## P21/c Hf₀.₅Zr₀.₅O₂ with 6.25% of the cations replaced by Sc, charge-balanced by O vacancies at 1.56% site concentration, fully relaxed Hf₁₅Zr₁₅Sc₂O₆₃ supercell, one special quasi-random structure
HSE06 results
mean strain-clamped static permittivity, electronic plus ionic: 17.9
lowest principal static κ at fixed strain: 15.3
ε_2^S (static, ε_1^S ≤ ε_2^S ≤ ε_3^S, principal values): 18.5
largest eigenvalue of the static dielectric tensor at fixed strain: 19.8

## P21/c monoclinic phase of HfO₂ with Lu dopants on 3.12% of cation sites and Ta co-dopants on 3.12%, fully relaxed Hf₃₀LuTaO₆₄ supercell, one special quasi-random structure
HSE06 results
mean strain-clamped static permittivity, electronic plus ionic: 17.2
lowest principal static κ at fixed strain: 14.4
ε_2^S (static, ε_1^S ≤ ε_2^S ≤ ε_3^S, principal values): 17.7
largest eigenvalue of the static dielectric tensor at fixed strain: 19.5

## tetragonal (P42/nmc) phase of HfO₂ doped with Gd on 6.25% of cation sites, with 1.56% of the O sites vacant for charge compensation, in-plane cell vectors of the polar phase's (001) plane scaled by +2% biaxial strain, own orientation of lowest energy, one special quasi-random Hf₃₀Gd₂O₆₃ cell
r2SCAN+rVV10 results
remark: this method missed its lab check; the tetragonal cell is distorted, and is tetragonal only on average
mean strain-clamped static permittivity, electronic plus ionic: 26.4
out-of-plane static permittivity at fixed strain, fourfold axis in plane: 26.9
lowest principal static κ at fixed strain: 17.1
ε_2^S (static, ε_1^S ≤ ε_2^S ≤ ε_3^S, principal values): 26.5
largest eigenvalue of the static dielectric tensor at fixed strain: 35.5

## Hf₀.₅Zr₀.₅O₂ in the monoclinic P21/c phase with cation-site fractions of 12.5% Gd and 6.25% Ti and a compensating O-site vacancy fraction of 3.12%, fully relaxed Hf₁₃Zr₁₃Gd₄Ti₂O₆₂ supercell, one special quasi-random structure
r2SCAN+rVV10 results
mean strain-clamped static permittivity, electronic plus ionic: 19.9
lowest principal static κ at fixed strain: 15.9
ε_2^S (static, ε_1^S ≤ ε_2^S ≤ ε_3^S, principal values): 20.3
largest eigenvalue of the static dielectric tensor at fixed strain: 23.6